Calculated properties

PBEsol ΔSCF on r²SCAN+rVV10 geometries run on OH-terminated amorphous Ta2O5 (4.7 OH nm⁻²), C atom (in C8H20N2OTa; bonded to 2 H, N and C; C-N 1.46 Å, C-C 1.52 Å) of the adsorbed product of the step O-Ta(NtBu)(NEt2)2* + H2O → O-Ta(NtBu)(NEt2)(OH)* + HNEt2 (earlier: Ta(NtBu)(NEt2)3 binds at O-H and loses NEt2 as HNEt2), coverage = 0.79/nm2 (remark: its lab check passed, but had no case like this; one small patch, and a learned potential made the glass; the surface is metastable, as it has a lower form; the product may have lower forms) finished: C 1s BE (vs. E_vac of the adsorbate-free surface, one-point calibration to experiment) = 290.08 eV
HSE06 ΔSCF on r²SCAN+rVV10 geometries run on bare m-HfO2(001) surface, C atom (in C4H10Al; bonded to 2 H, C and Al) of reacted AlEt3 (split into C4H10Al (on Hf and O) and C2H5 (on Hf)), coverage = 0.95/nm2 (remark: its lab check passed, but had no case like this; the surface is metastable, as it has a lower form; other products may be lower) finished: C 1s BE (vs. E_vac of the adsorbate-free surface, one-point calibration to experiment) = 288.86 eV